Simulation summary

DFT-HSE06 predicts that a (010) film of GaAlN2 (about 8 Å thick, with B for the outermost Ga) has an ionization potential of 5.93 eV.

r2SCAN+D3(BJ)-ATM predicts that the (100) surface of ordered AgIn0.5Ga0.5Te2 in I-42m (d_slab = 12.5 Å) has an ionization potential of 4.83 eV.

DFT-PBEsol predicts that a (001)-oriented film of ordered Sc0.5Al0.5N (around 8 Å thick, {100} surface in the parent cubic setting) has an ionization potential of 3.14 eV.

WC gives the (100) surface of TlGaSe2 in I4/mcm (8.0 Å film) an ionization potential of 5.67 eV.

DFT-HSE06 gives the (100) surface of LuCuO3 in Pnma (d_slab = 12.2 Å) an ionization potential of 6.96 eV.

TASK gives the (10-10) surface of Fr2ThI6 in P-3m1 (7.3 Å film) an ionization potential of 5.92 eV.

N12-SX gives the (11-20) surface of SrLaAsS in R3m (d_slab = 8.6 Å) an ionization potential of 3.86 eV.

DFT-HSE06 gives the (001) surface of CoTeO3 in Pnma (d_slab = 10.5 Å) (remark: not the ground state) an ionization potential of 6.54 eV.

HSEsol predicts that the (10-10) surface of Pb6Se5Te in P-3m1 (d_slab = 3.8 Å) has an ionization potential of 4.83 eV.

SCAN predicts that the (100) surface of LiAuS2 in C2/m (d_slab = 6.7 Å) has an ionization potential of 6.34 eV.

BEEF-vdW predicts that the (110) surface of BaScAuTe3 in Cmcm (d_slab = 4.2 Å) (remark: doubtful: the cells may differ in a second way, such as a distortion that only some of them made, so their differences needn't come from the stated change) has an ionization potential of 4.63 eV.

WC predicts that the (100) surface of ordered PbS0.2Se0.4Te0.4 in Immm (d_slab = 8.8 Å) has an ionization potential of 4.37 eV.

DFT-r2SCAN gives the (100) surface of Sr4BiTe2Br in I4/mmm (d_slab = 16.4 Å) an ionization potential of 3.70 eV.

DFT (LDA) gives the (100) surface of Rb4OBr2 in I4/mmm (d_slab = 13.5 Å) an ionization potential of 2.61 eV.

HSE06+D3(BJ) predicts that a two-dimensional structure of ordered Hf0.6Ti0.4SSe in Cm (2 layers thick) has an ionization potential of 6.06 eV.

DFT-HSE06 gives the (100) surface of ordered Cd0.5Hg0.5S0.5Se0.5 in Pmn21 (d_slab = 4.2 Å) an ionization potential of 6.32 eV.